Calculated properties

Crystal & Case & Method & Remark & Result \\
\hline
ferroelectric orthorhombic HfO$_{2}$ & nearest-neighbor Ti$_\text{Hf}$–H$_\text{i}$ pair, charge 0, spin 1/2, about C1 symmetry, nucleus: Ti with 7 O at 2.08 to 2.34 Å and 1 H at 2.30 Å, part of the defect and with the most spin & r²SCAN on HSE06 geometries & not checked against measurements; the electron may be partly the host's own & ⁴⁷Ti QCC 53.0 MHz \\
amorphous mixed oxide of indium, gallium and zinc in the atomic proportions 2:3:1 & random atom, defectless & LAK ΔSCF on r²SCAN geometries & not checked against measurements; a learned potential made the glass & O 1s BE shift vs. the defect-free film's O mean (average of the 4 sites with 3 Ga as bonded neighbors) 0.67 eV; O 1s XPS binding energy shift from the oxygen average of the defect-free film, mean of the 9 sites coordinated to 2 In and 1 Ga -0.26 eV; O 1s XPS binding energy shift from the oxygen average of the defect-free film, mean of the 3 sites coordinated to 2 In and 2 Ga 0.52 eV; avg. ΔBE(O 1s) (6 sites bonded to 2 In + 1 Ga + 1 Zn, vs. mean O BE of the defect-free film) -0.38 eV; O 1s XPS binding energy shift from the oxygen average of the defect-free film, mean of the 13 sites coordinated to 1 In and 2 Ga 0.02 eV; avg. ΔBE(O 1s) (4 sites bonded to 1 In + 2 Ga + 1 Zn, vs. mean O BE of the defect-free film) 0.33 eV \\
tantalum segregated at the Ru(0001)∥N-terminated WC-type TaN(0001) coincidence interface & 1 solute per 1.01 nm², 16:13 surface unit cell match, twist angle 13.9°, TaN strain 2.2% and 2.2% & r²SCAN & this method missed its lab check; an idealized interface, with no sites tried inside the TaN; the fracture surfaces are metastable & change in Griffith work of interfacial separation per solute atom (Rice-Wang, negative if embrittling), solute on the TaN fracture surface 0.42 eV; change in Griffith work of interfacial separation due to the solute, per unit area, solute on the TaN free surface after cleavage 0.07 J m⁻² \\
interstitial H in amorphous Sn-Zn oxide (Sn:Zn = 2:1) & mean over sites & DD-PBE0 & a learned potential made the glass; leaves out levels buried in the valence band, so may be too shallow & filled Kohn-Sham level of H relative to the conduction band minimum, charge -1 -2.56 eV \\
reaction 1/3 [CuCl]3(g) + 1/2 HCHO(g) → Cu(s) + 1/2 CO(g) + HCl(g) & - & ωB97M-V with measured sublimation enthalpies & this method missed its lab check & reaction enthalpy ΔH at T = 298 K -0.04 eV \\
reaction Ti(N(CH3)2)3(Cp)* → Ti(cyclo[CCHCHCHCH])(N(CH3)2)3* + H* on Si-terminated C54-TiSi2(111) precovered with 8.8 Cl per nm² & periodic surface cell of 1.82 square nanometres & harmonic transition-state theory on optB88-vdW//rev-vdW-DF2 & the same calculation in rev-vdW-DF2 missed its lab check on clean surfaces' barriers; the surface itself rearranges; the layer rearranges into a lower form than its reference; an adsorbed state may be short-lived; counts from the reactant's rearranged layer; the top may be too high, as its layer is in a higher form than the reactant's; may include a further rebuilding of the surface; may be too fast, as any rise to the separated fragments isn't counted & log10 k$_{f}$(200 °C) in s⁻¹ -15.3; log10 k$_{f}$(300 °C) in s⁻¹ -10.1; log10 k$_{f}$(400 °C) in s⁻¹ -6.5 \\
the (110) surface of zinc blende (F-43m) ZnO & with water at a chemical potential of -1.5 eV from a free molecule's energy at 0 K, lowest termination found & r²SCAN+rVV10 & not checked against measurements & γ 1.34 J m⁻²; water surface coverage 0 H2O per nm² \\
thermal ALD of RuAl on Al/Ru-terminated RuAl(110) from Ru(acac)2(CO)2, then Al(CH3CH(CH2)CH3)3 & doses: 10 Pa for 2 s then 100 Pa for 10 s, with 5 s purges, acac: acetylacetonate & a mean-field microkinetic model on r²SCAN+rVV10//rev-vdW-DF2 (worse than guessing on published processes) & this model missed its lab check; the model has no sink for the precursor's carbon, so any that stays limits growth; the slab's lower magnetic state isn't used; the cycles deposit an excess of the co-reactant's metal, with solid Al2O3 favoured; the co-reactant alone keeps depositing its own metal; not yet steady & net Al growth per cycle at 200 °C 6.5 atoms/nm²; net Ru growth per cycle at 200 °C 0.00 atoms/nm² \\